DFT results

When ZnAl4As4S in R3m is calculated with DFT-LDA, the electron effective mass m* is 0.17 mₑ. When trigonal Br6GaGeRb in P312, #149 is calculated with LAK, the electron effective mass m* is 0.78 mₑ. We ran PBEsol+D4 on tetragonal AgBiF4 in P4/mmm, #123 and found that its electron effective mass m* is 0.48 mₑ. We ran BEEF-vdW on triclinic MoO6W in P-1, #2 and found that its electron effective mass m* is 0.90 mₑ. When orthorhombic MgPb2SSe2 in Cmc2_1, #36 is calculated with HLE17, the electron effective mass m* is 0.27 mₑ. We ran DFT (PBEsol) on tetragonal Al4AsNP2 in P-4m2, #115 and found that its electron effective mass m* is 0.19 mₑ. We ran r2SCAN+D3(BJ) on triclinic Bi2In2O5S in P1, #1 and found that its electron effective mass m* is 0.47 mₑ. When orthorhombic AlAs3GaIn in Imm2, #44 is calculated with DFT (PBEsol), the electron effective mass m* is 0.04 mₑ. When HfZr2S6 in C2/m is calculated with r2SCAN meta-GGA, the electron effective mass m* is 0.62 mₑ. We ran DFT-LDA on cubic Co4Ge4Nb3Ta in P-43m, #215 and found that its electron effective mass m* is 0.23 mₑ. When TaNbBi2O10 in Amm2 is calculated with HSE06 hybrid DFT, the electron effective mass m* is 0.87 mₑ. When monoclinic Ba2O6PbSn in C2/m, #12 is calculated with HSE06 hybrid DFT, the electron effective mass m* is 0.24 mₑ. When rhombohedral Al4As8Ga3In in R3m, #160 is calculated with HISS, the electron effective mass m* is 0.11 mₑ. When tetragonal SeTe4Zn5 in I-4, #82 is calculated with DFT (PBEsol), the electron effective mass m* is 0.08 mₑ. We ran r2SCAN meta-GGA on orthorhombic NaPSSe2 in Immm, #71 and found that its electron effective mass m* is 0.58 mₑ. When CaSn2S3 in P-3m1 is calculated with r2SCAN+SOC, the electron effective mass m* is 0.23 mₑ. When rhombohedral KLi2P in R-3m, #166 is calculated with r2SCAN meta-GGA, the electron effective mass m* is 0.29 mₑ. When tetragonal CuLiS4Sc2 in I-42m, #121 is calculated with r2SCAN meta-GGA, the electron effective mass m* is 1.34 mₑ. When tetragonal AlBSe4Zn in I-4, #82 is calculated with DFT (PBEsol), the electron effective mass m* is 0.22 mₑ. We ran DFT (PBEsol) on trigonal Mg2S3Te3Zn4 in P3m1, #156 and found that its electron effective mass m* is 0.15 mₑ. We ran r2SCAN meta-GGA on rhombohedral BeCd4S2Se3 in R3m, #160 and found that its electron effective mass m* is 0.14 mₑ. When monoclinic Al4AsIn2P3Sb2 in C2, #5 is calculated with DFT (PBEsol), the electron effective mass m* is 0.11 mₑ. We ran r2SCAN meta-GGA on In3Ga2AlSb6 in P-4m2 and found that its electron effective mass m* is 0.02 mₑ. We ran r2SCAN meta-GGA on Ca2CdO3 in Immm and found that its electron effective mass m* is 0.42 mₑ. We ran r2SCAN meta-GGA on RbAgH3 in I4/mmm and found that its electron effective mass m* is 0.50 mₑ. When Zn3CdBi2P2N8 in P1 is calculated with SG4, the electron effective mass m* is 0.52 mₑ. We ran rSCAN on CsRbCaBr4 in I4mm and found that its electron effective mass m* is 0.39 mₑ. When rhombohedral Ag5FH4 in R-3m, #166 is calculated with r2SCAN meta-GGA, the electron effective mass m* is 0.08 mₑ. When Be2Si2PSb3 in C2 is calculated with r2SCAN meta-GGA, the electron effective mass m* is 0.38 mₑ. When tetragonal CaN2Nb2O4Sr in I4mm, #107 is calculated with HSE06 hybrid DFT (remark: doubtful), the electron effective mass m* is 0.63 mₑ. When orthorhombic Al2BN2P in Imm2, #44 is calculated with SCAN, the electron effective mass m* is 0.33 mₑ. We ran DFT (PBEsol) on monoclinic AlLaSSe in Pm, #6 (remark: doubtful) and found that its electron effective mass m* is 0.70 mₑ.